First-principles data

When orthorhombic MgCrFe₂B₄ (Pmmm) is calculated with DFT (LDA), the theoretical band gap is 0.00 eV.